Simulation summary

Q: What does LMBJ give for AlScN₂ (No. 123) (at 4 GPa)?
A: The calculated energy band gap is 1.69 eV.

Q: What does PBEsol give for CaZr2Ag2 (I4/mmm)?
A: The calculated energy band gap is 0.00 eV.